Q: What does r2SCAN give for tetragonal GaNRuSr₂ in No. 123?
A: The mean ε2 over 800–2500 nm (interband only, no Drude term) is 35.

Q: What does r2SCAN give for tetragonal Mo₂Si in No. 140?
A: The mean ε2 over 800–2500 nm (interband only, no Drude term) is 38.

Q: What does r2SCAN give for orthorhombic Au₈CuSn₂ in No. 71?
A: The mean ε2 over 800–2500 nm (interband only, no Drude term) is 54.

Task: estimate the r2SCAN result for hexagonal Co₅W in No. 189.
Answer: mean ε2 over 800–2500 nm (interband only, no Drude term) 47

Task: estimate the r2SCAN result for orthorhombic Ag₃Au₃Zn₂ in No. 63.
Answer: mean ε2 over 800–2500 nm (interband only, no Drude term) 48

Q: What does r2SCAN give for orthorhombic GeRhSc in No. 62?
A: The mean ε2 over 800–2500 nm (interband only, no Drude term) is 29.

Q: What does r2SCAN give for tetragonal CuGeTa₄ in No. 97?
A: The mean ε2 over 800–2500 nm (interband only, no Drude term) is 34.

Task: estimate the r2SCAN result for monoclinic IrRhTi₄ in No. 12.
Answer: mean ε2 over 800–2500 nm (interband only, no Drude term) 43

Q: What does r2SCAN give for orthorhombic GaPtScSi in No. 38?
A: The mean ε2 over 800–2500 nm (interband only, no Drude term) is 26.

Task: estimate the r2SCAN result for Ba3ZnAl4 in Pmmn.
Answer: mean ε2 over 800–2500 nm (interband only, no Drude term) 20

Q: What does r2SCAN+rVV10 give for LaAuSnS in R-3m?
A: The mean ε2 over 800–2500 nm (interband only, no Drude term) is 14.

Task: estimate the r2SCAN result for monoclinic C₂TaY₂ in No. 15.
Answer: mean ε2 over 800–2500 nm (interband only, no Drude term) 22

Task: estimate the r2SCAN result for monoclinic GeSi₃Ti₄ in No. 11.
Answer: mean ε2 over 800–2500 nm (interband only, no Drude term) 40

Task: estimate the r2SCAN result for tetragonal B₂GeNb₅ in No. 140.
Answer: mean ε2 over 800–2500 nm (interband only, no Drude term) 38

Q: What does r2SCAN give for tetragonal BaCa₂InRh in No. 123?
A: The mean ε2 over 800–2500 nm (interband only, no Drude term) is 16.

Task: estimate the r2SCAN result for Zr2NiRhCu2In2 in P-4m2.
Answer: mean ε2 over 800–2500 nm (interband only, no Drude term) 28